Computed values

Ba<sub>2</sub>CaPbGe<sub>4</sub>O<sub>12</sub> (I4/mmm) by revPBE (remark: doubtful: it includes the strain energy of another functional's geometry) -> energy relative to the composition-weighted average of BaCaGe<sub>2</sub>O<sub>6</sub> and BaPbGe<sub>2</sub>O<sub>6</sub> in their P4/mmm forms 2.804 meV/atom